the zirconium telluride Zr7Te (space group Fm-3m) was studied in MACE-MPA-0 (machine-learned potential), where its atomic volume equals 22.2 Å^3/atom.

Within MACE-MPA-0 (machine-learned potential), the strontium platinum cobalt silicide Sr2PtCoSi2 (space group P-4m2) (+0.8% isotropic strain within the (001) plane) (remark: doubtful: it relaxed to a cell whose proportions differ from the given one's by over 8%) is found to have an atomic volume of 23.5 Å^3/atom.